Simulation summary

RuFe2Al3 (P4/mmm, tetragonal) by PBEsol+DMFT -> largest lasting moment of a d shell in the paramagnet 1.074 μB, largest instantaneous moment of a d shell 1.936 μB
Mg2Au4CuSn (R-3m, rhombohedral), neutral point defect Va_Au (14-fold site), 32-atom cell by DFT (LDA) -> density of states within about 0.4 eV of the Fermi level 0.296 states/eV per atom